With r2SCAN meta-GGA, we obtain for Rh_Ge in germanium (using measured cell parameters, net charge -1) a Ge Bader charge averaged over 2 atoms located 4.2 Å from the center of the defect of -0.01 e.